[harmonic transition-state theory on RPBE//rev-vdW-DF2] *MoO2F2 + *Si → *MoO2F + *SiF on Mo(110): log10 of the forward rate constant in s⁻¹ at 200 °C, per site at unit coverages = 7.7, log10 of the forward rate constant in s⁻¹ at 300 °C, per site at unit coverages = 8.6, log10 of the forward rate constant in s⁻¹ at 400 °C, per site at unit coverages = 9.2, log10 of the reverse rate coefficient in s⁻¹ per surface site at 300 °C, for unit coverages of the reacting species = 2.5
[harmonic transition-state theory on RPBE//rev-vdW-DF2] *CH3CC + *O → *CH2CC + *OH on Ru(0001): log10 of the forward rate constant in s⁻¹ at 200 °C, per site at unit coverages = -3.2, log10 of the forward rate constant in s⁻¹ at 300 °C, per site at unit coverages = -0.5, log10 of the forward rate constant in s⁻¹ at 400 °C, per site at unit coverages = 1.4, log10 of the reverse rate coefficient in s⁻¹ per surface site at 300 °C, for unit coverages of the reacting species = 7.8
[harmonic transition-state theory on optB88-vdW//rev-vdW-DF2] loss of one H atom from adsorbed COH to the Ir(211) surface, leaving CO* and H* (remark: the same calculation in rev-vdW-DF2 missed its lab check on barriers): base-10 logarithm of the forward reaction rate constant in s⁻¹ at 200 °C = 9.7, base-10 logarithm of the forward reaction rate constant in s⁻¹ at 300 °C = 10.3, base-10 logarithm of the forward reaction rate constant in s⁻¹ at 400 °C = 10.6, log10 of the reverse rate coefficient in s⁻¹ per surface site at 300 °C, for unit coverages of the reacting species = -1.7
[harmonic transition-state theory on RPBE//rev-vdW-DF2] *NH2 + *O → *NH + *OH on Rh(211): log10 of the forward rate constant in s⁻¹ at 200 °C, per site at unit coverages = -0.8, log10 of the forward rate constant in s⁻¹ at 300 °C, per site at unit coverages = 1.5, log10 of the forward rate constant in s⁻¹ at 400 °C, per site at unit coverages = 3.1, log10 of the reverse rate coefficient in s⁻¹ per surface site at 300 °C, for unit coverages of the reacting species = 3.3
[harmonic transition-state theory on optB88-vdW//rev-vdW-DF2] reaction Ni(CH3CH(CH2)CH3)(tmeda)Cl* + H* → Ni(tmeda)Cl* + CH3CH(CH3)CH3* on Al/Ni-terminated NiAl(110), tmeda: tetramethylethylenediamine (remark: the same calculation in rev-vdW-DF2 missed its lab check on barriers; further bonds break past the saddle): log10 of the forward rate constant in s⁻¹ at 200 °C, per site at unit coverages = 5.1, log10 of the forward rate constant in s⁻¹ at 300 °C, per site at unit coverages = 6.6, log10 of the forward rate constant in s⁻¹ at 400 °C, per site at unit coverages = 7.6, log10 of the reverse rate coefficient in s⁻¹ per surface site at 300 °C, for unit coverages of the reacting species = -7.4
[harmonic transition-state theory on rev-vdW-DF2] dissociation of MoO2Cl* into MoOCl* and O* on Si-terminated hexagonal MoSi2(10-11) (remark: this method missed its lab check on barriers; only an estimate, as no saddle converged): base-10 logarithm of the forward reaction rate constant in s⁻¹ at 200 °C = 5.6, base-10 logarithm of the forward reaction rate constant in s⁻¹ at 300 °C = 6.8, base-10 logarithm of the forward reaction rate constant in s⁻¹ at 400 °C = 7.7, log10 of the reverse rate coefficient in s⁻¹ per surface site at 300 °C, for unit coverages of the reacting species = 7.0